Calculations on Cr5B (Pmmm) with DFT (r2SCAN) yield a formation energy of -0.1 eV per atom. Calculations on Be3Co4IrRh4 (P4/mmm, No. 123) with DFT (r2SCAN) yield a formation energy of -0.3 eV per atom.